DFT results

1. Bi3Nb12Sb [Fm-3, #202]: r2SCAN density of states N(E) averaged over approximately E_F ± 0.4 eV 0.575 states/eV per atom, mixing enthalpy with respect to Pm-3n Nb3Bi and Pm-3n Nb3Sb 0.313 meV/atom
2. In3AlCd2O8 [R-3m, #166]: SCAN+rVV10 mixing enthalpy with respect to Fd-3m CdIn2O4 and Fd-3m CdAl2O4 29.23 meV/atom
3. Rh4Ni3Ge [I4/mmm]: r2SCAN (remark: doubtful) polycrystalline shear modulus in the Voigt-Reuss-Hill approximation 72.05 GPa, modulus of elasticity (Hill average) 195.1 GPa, second-order elastic constant C11 296.9 GPa, second-order elastic constant C12 158.3 GPa, second-order elastic constant C13 211.0 GPa, second-order elastic constant C33 253.4 GPa
4. Sn6InCu3Au2 [Cm, #8]: r2SCAN density of states N(E) averaged over approximately E_F ± 0.4 eV 0.339 states/eV per atom
5. TaNaBr6 [C2/m, #12], 2D sheet, 1L: vdW-DF-cx ionization energy 6.82 eV
6. Ca3SiN3 [R-3, #148]: LDA m_e* 1.44 m₀
7. AlSr2O3H [I4mm, #107], V_H (q = 0) defect, supercell of 35 atoms: SCAN0 (remark: doubtful) calculated maximum bandgap in the neighbourhood of the Fermi energy 2.572 eV
8. B5N4P [I-4m2, #119], C_N defect (site 2 of 2), with 25% carbon: r2SCAN length of lattice vector c 20.00 Å, ⟨d_NN⟩ (dopant site, 4-fold coordination) 1.625 Å, relative change in mean atomic volume 2.110 %
9. Al2Ga6P2SiSb5 [Amm2, #38], far configuration: WC (remark: doubtful: it includes the strain energy of another functional's geometry) pair binding energy (negative = bound) 0.069 eV
10. AgPdS4 [P2/c, #13], S_Pd (q = 0) defect, 24-atom supercell, referenced to the pure elements: r2SCAN (remark: doubtful: the cell's symmetry or starting geometry may have kept it from a lower structure) defect formation energy 1.82 eV
11. MoW3Ta3 [R3m, #160]: r²SCAN+rVV10 density of states N(E) averaged over approximately E_F ± 0.4 eV 0.581 states/eV per atom
12. Cu2Ca2PAs [P-6m2, #187]: PET-MAD-S 1.6 (machine-learned potential) incompressibility 69 GPa